First-principles data

With rev-vdW-DF2, we obtain for the reaction Ru(acac)2(CO)2* → Ru(acac)(CO)2* + acac* on Ru(0001) precovered with 5.7 NH per nm² (1.59 nm² cell, acac: acetylacetonate) (remark: this method missed its lab check on clean surfaces' barriers; DFT didn't follow the whole path) a forward activation barrier from the adsorbed reactant of 0.76 eV.
With optB88-vdW//rev-vdW-DF2, we obtain for OSiO(a) → SiO(a) + O(a) on the Mo(321) facet (remark: the same calculation in rev-vdW-DF2 missed its lab check) a forward activation barrier from the adsorbed reactant of 0.32 eV.